DFT results

trigonal PtSb₂ (P3̄m1), (112̄0) surface plane, 5.9 Å slab; PET-MAD-S 1.6 (machine-learned potential); γ_surf: 0.9 J/m2
monoclinic ordered Sc₀.₆Al₀.₄N (C2/m), (100) surface plane, 4.4 Å slab; SevenNet-0 (machine-learned potential); γ_surf: 2.6 J/m2
hexagonal HfMoN₂ (P6̄m2), (112̄0) surface plane, 9.0 Å slab; PBE (remark: doubtful: it includes the strain energy of another functional's geometry); γ_surf: 1.3 J/m2
B1 LuN, (001) surface plane, 7.1 Å slab; LDA (remark: doubtful: it includes the strain energy of another functional's geometry); γ_surf: 1.5 J/m2
trigonal AuPdSn₂ (P3̄m1), (112̄0) surface plane, 8.5 Å slab; PW91 (remark: doubtful: it includes the strain energy of another functional's geometry); γ_surf: 0.8 J/m2
cubic ordered In₀.₅Ga₀.₅ (Pm3̄m), (110) surface plane, 15.0 Å slab; PBEsol; γ_surf: 0.4 J/m2
FeTeSe (Pmn21), (100) surface, 7.5 Å film; PBEsol (remark: doubtful: it includes the strain energy of another functional's geometry); γ_surf: 1.1 J/m2
orthorhombic Cd₃SSe₂ (Immm), (001) surface plane, 11.8 Å slab; PBEsol; γ_surf: 0.5 J/m2
monoclinic FeMoSi₂ (P2₁), (001) surface plane, 4.7 Å slab; PBEsol; γ_surf: 2.7 J/m2
tetragonal LaAlGe (I4₁md), (110) surface plane, 4.6 Å slab; LDA (remark: doubtful: it includes the strain energy of another functional's geometry); γ_surf: 1.2 J/m2
trigonal TlAlPAs (P3m1), (112̄0) surface plane, 10.3 Å slab; PET-OMAD-S (machine-learned potential); γ_surf: 0.4 J/m2
cubic NaAgO (F4̄3m), (110) surface plane, 6.0 Å slab; PBE+D3(BJ) (remark: doubtful: it includes the strain energy of another functional's geometry); γ_surf: 0.6 J/m2
cubic SnTe, (001) surface plane, 9.6 Å slab; SevenNet-l3i5 (machine-learned potential); γ_surf: 0.2 J/m2
orthorhombic CoNiSi₂ (Pmn2₁), (010) surface plane, 10.3 Å slab; LDA; γ_surf: 3.1 J/m2
α-quartz SiO2 (P3221), (0001) surface, 7.3 Å film; LAK (remark: doubtful: it includes the strain energy of another functional's geometry); γ_surf: 2.6 J/m2; vs measured: SiO2 (quartz, P3121): mean surface energy 0.78 J/m² (powder)
trigonal PtAs₂ (P3̄m1), (101̄1) surface plane, 15.7 Å slab; MACE-MPA-0 (machine-learned potential); γ_surf: 0.4 J/m2
hexagonal CoCu (P6̄m2), (112̄0) surface plane, 3.7 Å slab; PBEsol; γ_surf: 2.3 J/m2
tetragonal ordered Cs₀.₅Li₀.₅Br (P4/nmm), (100) surface plane, 7.8 Å slab; PET-MAD-S 1.6 (machine-learned potential); γ_surf: 0.2 J/m2
corundum-type In2O3 (R-3c), (0001) surface, 7.3 Å film; rVV10 (remark: doubtful: it includes the strain energy of another functional's geometry); γ_surf: 1.4 J/m2
monoclinic NiCu₂ (C2/m), (110) surface plane, 9.9 Å slab; MACE-MPA-0 (machine-learned potential); γ_surf: 1.8 J/m2
anatase-type ZrO₂ (I4₁/amd), (110) surface plane, 4.2 Å slab; PBE (remark: doubtful: it includes the strain energy of another functional's geometry); γ_surf: 1.7 J/m2; vs measured: ZrO2 (monoclinic, P21/c): mean surface energy 3.4 J/m² (surface enthalpy, anhydrous surface, averaged over facets, calorimetry on nanoparticles)
hexagonal MoP (P6₃/mmc), (101̄0) surface plane, 11.1 Å slab; PBEsol; γ_surf: 1.7 J/m2
trigonal AgGaO₂ (P3m1), (112̄0) surface plane, 4.8 Å slab; WC (remark: doubtful: the cells may differ in a second way, such as a distortion that only some of them made, so their differences needn't come from the stated change); γ_surf: 0.4 J/m2
tetragonal SrMgScCd (P4mm), (110) surface plane, 7.8 Å slab; LDA; γ_surf: 0.8 J/m2